Calculated properties

MoGeSi (space group #129) was studied in r2SCAN, where its magnetic moment per atom equals 0.00 μB/atom.
LuZr$_2$N$_3$ (space group #71) was studied in r2SCAN, where its crystallographic density D$_x$ equals 8.95 g cm⁻³, its formation energy with respect to competing phases equals 9 meV atom⁻¹, its cohesive energy (E$_{coh}$) equals 7.00 eV per atom and its total DOS at the Fermi energy equals 0.25 per eV per atom.
Within PBEsol, the (100) surface of La4Bi3Te (space group I4/mmm) is found to have an E$_{surf}$ of 0.52 J/m2.
Within r2SCAN, Cd$_5$OS$_4$ (space group #119) is found to have an atomic volume of 23.1 Å³/atom.
Within r2SCAN, ThCr2Si2-type SrCo$_2$Si$_2$ is found to have a hardening of the highest Raman-active phonon for 1% linear compression of 6.41 cm⁻¹.
Within r2SCAN, La$_2$MoO$_6$ (space group #142) is found to have a modulus of rigidity of 48 GPa and a tensile modulus of 125 GPa.
Within r2SCAN, the (11$\bar{2}$) facet of Na$_6$Ge$_2$S$_7$ (space group #15) is found to have an ionization potential of 5.41 eV.
Within r²SCAN, with independent particles, Mn$_3$NiP$_2$ (space group #189) is found to have a k (film, λ = 193 nm) of 2.00, a film RI at 193 nm of 2.10 and a thickness for OD 3 at 193 nm of 52 nm.